Calculated properties

compound & symmetry & method & net spin moment [μB per atom] \\
\hline
SiAs2O5 & P-421m & r²SCAN+rVV10 & 0.00 \\
BaInSe2Br & C2221 & r²SCAN+rVV10 & 0.00 \\
ordered Cs0.25Rb0.75F & Pm-3m & r²SCAN+rVV10 & 0.00 \\
Ag7V2O2Cl9 & Immm & r²SCAN+U+rVV10 & 0.00 \\